DFT results

formula, symmetry, case, method, remark, result, experiment
Ca2CO2F4, No. 36, -, GGA-PBE, -, mean atomic volume 16.0 Å³ per atom, -
barium chromate (BaCrO4), No. 141, -, r2SCAN+U, -, density ρ 3.97 g cm⁻³; energy relative to the most stable decomposition products 48 meV atom⁻¹, "BaCrO4 (orthorhombic, Pnma): density = 4.498 g/cm³ (288 K)"
Li2ZrV2O5, No. 15, transition: Néel, r2SCAN linear response, -, Curie-Weiss temperature from linear response -1134 K, -
Ni2O(SO4), I41/amd, -, r2SCAN+U, -, max. AM spin splitting 0.54 eV; mean altermagnetic band splitting 0.116 eV; energy gain of the most stable altermagnetic configuration over the lowest non-altermagnetic one 0.6 meV per magnetic atom, -
Ba3In2S5Cl2, Amm2, -, r2SCAN+rVV10, -, energy relative to the most stable decomposition products 36 meV atom⁻¹, -
CuPd2VS4, P-42m, -, r²SCAN, -, calculated electronic band gap 0.00 eV, -
GdPt5, P6/mmm, -, GGA-PBE, -, bulk modulus K 185 GPa, -
CsVF3, P63/mmc, -, r²SCAN, -, calculated electronic band gap 2.60 eV, -
Na2PdTe, No. 164, -, HSE, -, calculated electronic band gap 0.84 eV, -
SrPt4B4, No. 87, -, r²SCAN, -, total magnetic moment per atom 0.00 μ_B/atom, -
Na2TlLuO4, No. 10, -, r²SCAN, the crystal is unstable, reaction energy for O2 evolution 2.89 eV per molecule, -
Li5Cr7Mo4O19, No. 1, -, r2SCAN+U, -, total magnetic moment per atom 0.00 μ_B/atom, -